At the HSE level, a (0001) slab of V (thickness t ≈ 11 Å) shows a work function φ of 3.98 eV.
According to LDA+U, LaYNi$_2$O$_5$ (Pm) has a cell volume per atom of 11.6 Å³/atom.
At the LDA level, TaMo$_3$Se$_8$ (Pm) shows an electronic DOS in a window of about ±0.4 eV centered on the Fermi energy of 0.343 states/eV per atom.
According to EAM (force field), Ta$_3$Mo(010) (P2$_1$/m) (t$_{film}$ = 9.2 Å) has a surface energy of 2.07 J/m².
At the LDA level, a neutral Ti vacancy (next to 4 Mo and 10 Ti) in Ti4Mo (P-1) (30-atom cell) shows an electronic DOS in a window of about ±0.4 eV centered on the Fermi energy of 1.417 states/eV per atom.
At the HSE level, germanium-site tellurium in MgAgAs-type TiPtGe (x_Te = 12.5%) (remark: doubtful: the moment doesn't fit the electron count, so bands are partly filled on this k-mesh) shows a calculated largest eigenvalue gap in the neighborhood of the Fermi level of 1.302 eV, a calculated HOMO-LUMO gap of 0.000 eV, a net spin magnetic moment per cell of 1.002 μ_B and a largest on-site spin moment of 0.125 μ_B.
At the MVS level, the (110) surface of Hf3Se (I-4) (15.3 Å film) shows a work function φ of 3.20 eV.
At the DD-RSH-CAM level, GaAl$_6$N$_7$ (Imm2) shows a calculated largest eigenvalue gap in the neighborhood of the Fermi level of 5.494 eV and a calculated HOMO-LUMO gap of 5.494 eV.
According to r²SCAN, NaNiO$_2$(100) (Pmmn) (t$_{film}$ = 5.6 Å) has a net magnetic moment μ of 0.50 μ_B/atom.
According to HSE, CsClF$_6$(11$\bar{2}$0) (R$\bar{3}$m) (t$_{film}$ = 11.4 Å) has a valence band maximum below the vacuum level of 8.63 eV.
At the r²SCAN level, ordered Rb$_{0.5}$Cs$_{0.5}$Au$_2$As$_{0.25}$P$_{0.75}$ (C222) shows a cell volume per atom of 33.4 Å³/atom.
At the optB86b-vdW+U level, CsFeI$_2$Br (C2/m) shows a net magnetic moment μ of 0.80 μ_B/atom.
According to HSE, the (100) surface of Au2Zn3 (Fdd2) (9.2 Å film) has a calculated E$_{gap}$ of 0.00 eV.
According to GGA-PBEsol, aluminum-site manganese in β1-Cu$_3$Al (sublattice concentration 1/8) (remark: doubtful) has an energy of substitution of 1.41 eV.
According to HSE, the (11-20) surface of FrZnBi (P-6m2) (4.7 Å film) has an E$_{vac}$ − E$_{CBM}$ of 2.03 eV.
At the HISS level, Ag$_2$CuAl$_2$(11$\bar{2}$0) (R3m) (t$_{film}$ = 7.1 Å) (remark: doubtful: it includes the strain energy of another functional's geometry) shows a surface energy of 1.02 J/m².
At the LDA level, magnesium-site niobium in antifluorite Mg$_2$Si (x_Nb = 2.5%) (remark: doubtful: the moment doesn't fit the electron count, so bands are partly filled on this k-mesh) shows a net spin magnetic moment per cell of 1.266 μ_B and a largest on-site spin moment of 0.591 μ_B.
At the mBEEF level, TiW$_4$(100) (I4/m) (t$_{film}$ = 10.6 Å) shows an electronic DOS in a window of about ±0.2 eV centered on the Fermi energy of 0.746 states/eV per atom.
At the HSE level, the (010) surface of RbHS (P21/m) (10.1 Å film) shows a surface energy of 0.18 J/m².
At the HSE level, Al$_6$AsSb$_5$(100) (C2) (t$_{film}$ = 6.4 Å) shows an average distance from each atom to its closest neighbor of 2.584 Å, a film thickness (nucleus to nucleus) of 4.792 Å and a separation of the closest pair of atoms of 2.478 Å.
At the GGA-PBEsol level, ordered Cd$_{0.6}$Hg$_{0.4}$S$_{0.8}$Te$_{0.2}$ (Imm2) shows a lowest zone-center optical phonon frequency (negative if imaginary) of 17.76 1/cm.
According to HSE, GeSi$_5$(010) (P2/c) (10.9 Å layer with hydrogen surface passivation) (remark: doubtful: the cell's symmetry or starting geometry may have kept it from a lower structure) has a valence band maximum below the vacuum level of 5.32 eV.
According to HSE, ordered FeSi$_{1.25}$Ge$_{0.75}$ (C2) has a directionally averaged hole effective mass (harmonic mean) of 0.242 mₑ and a mixing energy relative to FeGe$_2$ and FeSi$_2$ in the P42/mnm structure of 17.90 meV atom⁻¹.
According to PET-MAD-S 1.6 (machine-learned potential), CsKMgPb (P2$_1$/m) has an E$_{form}$ of -0.22 eV per atom.